Task: estimate the r²SCAN result for N on O's site with added H near the interface of amorphous Al2O3 on β-Ga2O3(-201) (3.3 Å into the β-Ga2O3 from interface 1) (remark: one site in one model; not checked against measurements).
Answer: binding energy (positive if bound) relative to interstitial H 4.3 Å into the β-Ga2O3 (Fermi level at mid-gap of β-Ga2O3) 1.55 eV and binding energy (positive if bound) relative to interstitial H 4.3 Å into the β-Ga2O3 (Fermi level at the CBM of β-Ga2O3) 1.98 eV